First-principles data

the reactant complex of the gas-phase protolysis PtF6 + PH3 → Pt(PH2)F5 + HF, triplet; ωB97X-D3(BJ); Pt-F distance (bond that the reaction breaks): 2.01 Å; Pt-F Mayer bond order (bond that the reaction breaks): 0.43; H-P distance (bond that the reaction breaks): 1.40 Å; H-P Mayer bond order (bond that the reaction breaks): 0.95; Pt-P distance (bond that the reaction forms): 3.27 Å; Pt-P Mayer bond order (bond that the reaction forms): 0.00